First-principles data

compound; space group; system; theory; calculated band gap [eV]
AlGa2N2P; P3m1, no. 156; at 10 GPa; M06-SX; 0.00